Within BEEF-vdW, C4H10Br2CuN10 [P-1] is found to have a net magnetic moment μ of 0.04 μ_B/atom.
CsSnPBr6 [P312] was studied in DFT-HSE06, where its calculated direct band gap equals 3.046 eV.